According to G0W0@ωB97X-D3(BJ)//ωB97X-D3(BJ), gaseous SeH(NCO) (name: hydrido(isocyanato)selenium) (remark: not checked against measurements) has an IE of occupied level 9, numbered from the top with degenerate levels merged of 23.7 eV, an IE of occupied level 10, numbered from the top with degenerate levels merged of 29.5 eV and an IE of occupied level 11, numbered from the top with degenerate levels merged of 34.1 eV.
According to G0W0@ωB97X-D3(BJ)//ωB97X-D3(BJ), gaseous BFI2 (name: fluorodiiodoborane) (remark: not checked against measurements) has an IE of occupied level 9, numbered from the top with degenerate levels merged of 21.7 eV, an IE of occupied level 10, numbered from the top with degenerate levels merged of 22.5 eV and an IE of occupied level 11, numbered from the top with degenerate levels merged of 38.6 eV.
According to G0W0@ωB97X-D3(BJ)//ωB97X-D3(BJ), gaseous ClNO2 (name: nitryl chloride) (remark: not checked against measurements) has an IE of occupied level 9, numbered from the top with degenerate levels merged of 21.9 eV, an IE of occupied level 10, numbered from the top with degenerate levels merged of 27.6 eV, an IE of occupied level 11, numbered from the top with degenerate levels merged of 34.4 eV and an IE of occupied level 12, numbered from the top with degenerate levels merged of 39.6 eV.
According to G0W0@ωB97X-D3(BJ)//ωB97X-D3(BJ), gaseous Se(OMe)2 (name: dimethoxoselenium) (remark: not checked against measurements) has an IE of occupied level 9, numbered from the top with degenerate levels merged of 20.6 eV, an IE of occupied level 10, numbered from the top with degenerate levels merged of 22.6 eV, an IE of occupied level 11, numbered from the top with degenerate levels merged of 23.5 eV, an IE of occupied level 12, numbered from the top with degenerate levels merged of 31.0 eV and an IE of occupied level 13, numbered from the top with degenerate levels merged of 31.9 eV.